Computed values

At the PBE+D3(BJ) level, ordered W0.5Mo0.5S2 (P-6m2, #187) (-1% [11-20] uniaxial strain) shows a wavenumber of the lowest-lying optical phonon at the Brillouin zone centre (negative if imaginary) of 33.84 1/cm.

According to MEAM (force field), Co3 Fe2 Ni3 (P-4m2, #115) has a wavenumber of the lowest-lying optical phonon at the Brillouin zone centre (negative if imaginary) of 148.3 1/cm.

At the r2SCAN level, Al3 Hg1 La1 (I4mm, #107) shows a wavenumber of the lowest-lying optical phonon at the Brillouin zone centre (negative if imaginary) of 50.81 1/cm.

At the PBE+D3(BJ) level, 3C-SiC (F-43m, #216) (-1.5% [001] uniaxial strain) shows a wavenumber of the lowest-lying optical phonon at the Brillouin zone centre (negative if imaginary) of 798.7 1/cm.

According to PBEsol, Si8 Ti5 V3 (Cmmm, #65) has a wavenumber of the lowest-lying optical phonon at the Brillouin zone centre (negative if imaginary) of 89.74 1/cm.

According to PET-OMat-S (machine-learned potential), Ge1 Mg1 N2 (R3m, #160) (+0.75% (0001) biaxial strain) has a wavenumber of the lowest-lying optical phonon at the Brillouin zone centre (negative if imaginary) of 154.2 1/cm.

At the PBE level, Al1 Mo1 Ni2 (Fm-3m, #225) shows a wavenumber of the lowest-lying optical phonon at the Brillouin zone centre (negative if imaginary) of 137.6 1/cm.

According to PET-OMAD-S (machine-learned potential), ordered Sn1.5Si3.5C (P3m1, #156) has a wavenumber of the lowest-lying optical phonon at the Brillouin zone centre (negative if imaginary) of -263.6 1/cm.